DFT results

Ga4InPAs4 (space group R3m, No. 160)
functional: DFT (PBEsol)
remark: doubtful: the gap is so narrow that the bands may be crossed or inverted
computed bandgap: 0.03 eV

ZnYAgCa (space group P4mm, No. 99)
functional: DFT (PBEsol)
remark: doubtful
average DOS within approximately ±0.2 eV of the Fermi level: 0.600 states/eV per atom

CuAu2Zn (space group P4mm)
functional: DFT (PBEsol)
V/N: 14.8 Å3/atom

GaIn2AlPSb3 (space group Pm, No. 6)
functional: DFT (r2SCAN)
ρ: 5.039 g cm⁻³
average nearest-neighbor distance ⟨dNN⟩: 2.611 Å
cell length a: 7.558 Å
b: 4.376 Å
c: 7.628 Å
β (conventional cell): 109.3 °

AlNbO4 (aluminum niobate) (space group F-43m, No. 216)
functional: DFT (PBEsol)
polycrystalline shear modulus in the Voigt-Reuss-Hill approximation: 20.41 GPa
Hill-averaged Young's modulus: 57.11 GPa
elastic stiffness constant C11: 112.2 GPa
elastic stiffness constant C12: 85.81 GPa
elastic stiffness constant C44: 27.30 GPa

Sr3Sc2O6 (space group I4/mmm), +2.4% biaxial strain in the (001) plane
functional: DFT (PBEsol)
V/N: 15.2 Å3/atom

AlGaAs2 (space group Pmc2_1, No. 26)
functional: SCAN0
computed min. direct gap: 2.688 eV

PoGa2S4 (space group I4/m)
functional: DFT (r2SCAN)
total (electronic + ionic) dielectric constant: 12.8

Al3N2P (space group Imm2, No. 44), under biaxial strain of -0.8% in the (001) plane
functional: DFT (r2SCAN)
strain energy per atom: 1.161 meV/atom
average in-plane stress (σxx + σyy)/2 (tensile > 0): -1.758 GPa

TaGe (space group I4_1md, No. 109)
functional: hybrid DFT (HSE06)
computed bandgap: 0.00 eV

B5N2SbPAs (space group Cm)
functional: rev-vdW-DF2
V/N: 10.8 Å3/atom

NaCu2PSe4 (space group I-42m)
functional: r²SCANh
V/N: 22.3 Å3/atom

NaSrLaBr6 (space group P3)
functional: GAM
orientationally averaged electronic relative permittivity εr,∞: 4.094
long-wavelength index of refraction (isotropic average): 2.023
signed birefringence (nε − nω): 0.067

NiRhP (space group F-43m, No. 216)
functional: DFT (PBEsol)
average DOS within approximately ±0.2 eV of the Fermi level: 0.525 states/eV per atom
mean carrier speed at the Fermi energy: 4.537 10⁵ m/s
polycrystalline shear modulus in the Voigt-Reuss-Hill approximation: 67.37 GPa
Hill-averaged Young's modulus: 184.2 GPa
elastic stiffness constant C11: 332.6 GPa
elastic stiffness constant C12: 179.0 GPa

CuRh2Ir2 (space group Cm, No. 8), P = 20 GPa
functional: DFT (r2SCAN)
V/N: 12.8 Å3/atom

PdAuZn (space group I4mm)
functional: hybrid DFT (HSE06)
lowest Γ-point phonon frequency excluding acoustic modes (imaginary reported as negative): 100.6 cm⁻¹